First-principles data

RhNi<sub>2</sub>MgN (P4/mmm) was studied in DFT (r2SCAN), where its formation energy from the elements equals -0.20 eV/atom.

Within r2SCAN+rVV10, Sn3SeS2 (C2/c) is found to have a formation energy from the elements of -0.43 eV/atom.

Within DFT (r2SCAN), Bi<sub>9</sub>Si<sub>6</sub>O<sub>26</sub> (P1) is found to have a formation energy from the elements of -2.02 eV/atom.

Within DFT (r2SCAN), IrNi<sub>3</sub>Ca<sub>2</sub>Sb<sub>4</sub> (P-4m2) is found to have a formation energy from the elements of -0.52 eV/atom.

BaCuCrF7 (Cc) was studied in r2SCAN+U, where its formation energy from the elements equals -3.09 eV/atom.

Zn<sub>4</sub>Cu<sub>5</sub>Ti (P4/mmm) was studied in DFT (r2SCAN), where its formation energy from the elements equals -0.11 eV/atom.

Within DFT (r2SCAN), Cu<sub>10</sub>MgO<sub>26</sub>P<sub>6</sub> (P-1) is found to have a formation energy from the elements of -1.67 eV/atom.

Zn<sub>11</sub>AgSr (C2/m) was studied in DFT (r2SCAN), where its formation energy from the elements equals -0.12 eV/atom.

Sr<sub>3</sub>CrB<sub>3</sub>O<sub>9</sub> (R-3) was studied in r2SCAN+U, where its formation energy from the elements equals -3.01 eV/atom.

Cu<sub>2</sub>BaAs<sub>4</sub> (Fddd) was studied in DFT (r2SCAN), where its formation energy from the elements equals -0.47 eV/atom.

Au<sub>6</sub>Ca<sub>2</sub>Ge<sub>3</sub> (P-62m) was studied in DFT (r2SCAN), where its formation energy from the elements equals -0.45 eV/atom.

Within DFT (r2SCAN), CeAsS (Pnma) is found to have a formation energy from the elements of -1.83 eV/atom.

Within DFT (r2SCAN), Zr8Cu (I4/mmm) is found to have a formation energy from the elements of 0.08 eV/atom.

TaOI2Cl (C2/m) was studied in r2SCAN+rVV10, where its formation energy from the elements equals -1.53 eV/atom.

TlGeS<sub>2</sub> (Pnma) was studied in r2SCAN+rVV10, where its formation energy from the elements equals -0.46 eV/atom.

Within r2SCAN+rVV10, CdB<sub>12</sub>H<sub>12</sub> (Cc) is found to have a formation energy from the elements of -0.17 eV/atom.

NiFeSrP<sub>2</sub> (I-4m2) was studied in DFT (r2SCAN), where its formation energy from the elements equals -0.86 eV/atom.

Ti3VTe8 (R-3m) was studied in r2SCAN+rVV10, where its formation energy from the elements equals -0.72 eV/atom.

Pt<sub>9</sub>FeTi<sub>2</sub> (P4/mmm) was studied in DFT (r2SCAN), where its formation energy from the elements equals -0.73 eV/atom.

Within r2SCAN+rVV10, Cd<sub>2</sub>Ba<sub>2</sub>O<sub>2</sub>TeSe (P3m1) is found to have a formation energy from the elements of -1.82 eV/atom.

Within DFT (r2SCAN), CuPdLa<sub>2</sub>Si<sub>2</sub> (P-6m2) is found to have a formation energy from the elements of -0.82 eV/atom.

Within r2SCAN+rVV10, C<sub>18</sub>H<sub>10</sub>F<sub>4</sub>I<sub>2</sub>OS (P-1) is found to have a formation energy from the elements of -0.19 eV/atom.

NbTaTh<sub>2</sub>N<sub>6</sub> (P2<sub>1</sub>/c) was studied in DFT (r2SCAN), where its formation energy from the elements equals -1.65 eV/atom.

TaNiPt4 (Cmmm) was studied in DFT (r2SCAN), where its formation energy from the elements equals -0.56 eV/atom.

Ti<sub>2</sub>Gd<sub>2</sub>O<sub>5</sub>Te<sub>2</sub> (I4/mmm) was studied in r2SCAN+rVV10, where its formation energy from the elements equals -2.92 eV/atom.

Within DFT (r2SCAN), CuBaAsF (P4/nmm) is found to have a formation energy from the elements of -1.95 eV/atom.

NaCoS<sub>2</sub>O<sub>8</sub> (C2/m) was studied in r2SCAN+U, where its formation energy from the elements equals -1.61 eV/atom.

Within DFT (r2SCAN), NpK<sub>5</sub>O<sub>6</sub> (C2/m) is found to have a formation energy from the elements of -2.22 eV/atom.

Within DFT (r2SCAN), Tl<sub>5</sub>Nd<sub>3</sub> (Cmcm) is found to have a formation energy from the elements of -0.50 eV/atom.

Within DFT (r2SCAN), Hf<sub>2</sub>UCa<sub>3</sub>N<sub>6</sub> (C2/m) is found to have a formation energy from the elements of -1.73 eV/atom.

ScLa<sub>3</sub> (Pm-3m) was studied in DFT (r2SCAN), where its formation energy from the elements equals 0.05 eV/atom.

Within DFT (r2SCAN), HfCrAgS<sub>4</sub> (P2) is found to have a formation energy from the elements of -1.17 eV/atom.